Computed values

According to DFT-PBEsol, the PdSeS(001) surface [No. 14] (film thickness 11.4 Å) has an electron work function of 5.06 eV.

At the DFT-PBEsol level, a (10-10) surface slab of MoP (thickness t ≈ 8 Å) shows an electron work function of 4.84 eV.

According to optB86b-vdW, a (110) surface slab of MnCo<sub>2</sub>Si (approximately 8 Å thick, with Rh on the outermost Co sites) has an electron work function of 4.91 eV.

At the BLYP level, the (100) surface of FeB-type TiSi [Pnma] (12.9 Å film) shows an electron work function of 2.52 eV.